Q: What does DFT (r2SCAN) give for PdF4 (space group Cmce)?
A: The highest magnetic moment on any atom is 0.10 μ_B, the saturation magnetic polarisation J_s is 0.05 T, the absolute spin polarisation at the Fermi level is 41 % and the lowest energy among non-FM spin configurations, referenced to FM is 4 meV per magnetic atom.

Q: What does DFT (r2SCAN) give for Ni2CoF6 (space group P42/mnm)?
A: The highest magnetic moment on any atom is 2.59 μ_B, the saturation magnetic polarisation J_s is 0.00 T and the lowest energy among non-FM spin configurations, referenced to FM is -26 meV per magnetic atom.

Q: What does DFT (r2SCAN) give for GaMnSc (space group P4122, No. 91)?
A: The highest magnetic moment on any atom is 3.39 μ_B, the saturation magnetic polarisation J_s is 0.00 T, the absolute spin polarisation at the Fermi level is 0.0 % and the lowest energy among non-FM spin configurations, referenced to FM is -169 meV per magnetic atom.

Task: estimate the DFT (r2SCAN) result for CuMn4S8 (space group R-3, No. 148).
Answer: highest magnetic moment on any atom 4.39 μ_B, saturation magnetic polarisation J_s 0.44 T, absolute spin polarisation at the Fermi level 100 % and lowest energy among non-FM spin configurations, referenced to FM -38 meV per magnetic atom